Within DFT-PBEsol, a (010) slab of Mg2PtPd3 (Cmmm) (12.1 Å film) is found to have a surface energy γ of 1.5 J m⁻².